First-principles data

Task: estimate the HSE06 result for substitutional Si on the Hf site complexed with substitutional C on the O site in monoclinic hafnium oxide (at the O site with 3 Hf neighbors (average distance 2.08 Å), spin moment 1 μB in the +3 charge state and 0 μB in the +2 charge state) (remark: it has rearranged away from the named sites; the host also self-traps holes; such energies were too low in their lab check).
Answer: vertical emission energy if radiative (hole capture at charge +2) 1.20 eV and vertical photoionization energy (hole release from charge +3) 4.05 eV

Task: estimate the r2SCAN result for substitutional Bi on the Ga site in GaAs (gallium arsenide) (spin-polarized, total moment 0 μB at charge state +2 and 1 μB at charge state +1) (remark: such energies were too low in their lab check).
Answer: vertical emission energy if radiative (electron capture at charge +2) 0.77 eV and vertical photoionization energy (hole release from charge +2) 0.19 eV

Q: What does r2SCAN give for substitutional Zr on the Ga site in GaP (gallium phosphide) (spin-polarized, total moment 0 μB at charge state +1 and 1 μB at charge state 0) (remark: such energies were too low in their lab check)?
A: The vertical emission energy if radiative (electron capture at charge +1) is 0.68 eV, the vertical photoionization energy (electron release from charge 0) is 0.86 eV, the vertical emission energy if radiative (hole capture at charge 0) is 0.98 eV and the vertical photoionization energy (hole release from charge +1) is 1.16 eV.

Q: What does HISS give for Au on Si's site next to Se on Si's site in diamond cubic Si (Fd-3m) (net spin 2 μB at charge +1 and 1 μB at charge 0) (remark: the spin is unsure; such values missed their lab check)?
A: The vertical emission energy if radiative (electron capture at charge +1) is 0.57 eV, the vertical photoionization energy (electron release from charge 0) is 0.92 eV, the vertical emission energy if radiative (hole capture at charge 0) is 0.50 eV and the vertical photoionization energy (hole release from charge +1) is 0.85 eV.

Task: estimate the r2SCAN result for substitutional C on the Si site complexed with substitutional Al on the Si site in beta-silicon nitride (spin magnetic moments of 1 and 0 μB in charge states 0 and -1, respectively, metastable in charge state 0) (remark: such energies were too low in their lab check).
Answer: vertical emission energy if radiative (electron capture at charge 0) 3.88 eV and vertical photoionization energy (hole release from charge 0) 1.11 eV

Q: What does HISS give for substitutional Cu on the Si site in Si2N2O (disilicon dinitride oxide) (#36) (spin-polarized, total moment 2 μB at charge state -1 and 1 μB at charge state -2) (remark: such values missed their lab check)?
A: The vertical emission energy if radiative (electron capture at charge -1) is 3.84 eV, the vertical photoionization energy (electron release from charge -2) is 5.35 eV, the vertical emission energy if radiative (hole capture at charge -2) is 2.08 eV and the vertical photoionization energy (hole release from charge -1) is 3.59 eV.

Task: estimate the HISS result for the In vacancy complexed with substitutional Ga on the In site in c-indium oxide (first In site 6-coordinate by O, mean 2.19 Å, second In site 6-coordinate by O, mean 2.19 Å, spin-only moments 1 μB (charge 0) and 0 μB (charge -1)) (remark: the host also self-traps holes; such values missed their lab check).
Answer: vertical emission energy if radiative (hole capture at charge -1) 1.09 eV

Q: What does r2SCAN give for substitutional Ba on the Zr site in monoclinic zirconia (#14) (spin-polarized, total moment 1 μB at charge state +1 and 0 μB at charge state 0) (remark: the same atoms are lower as another defect; such energies were too low in their lab check)?
A: The vertical emission energy if radiative (electron capture at charge +1) is 2.76 eV.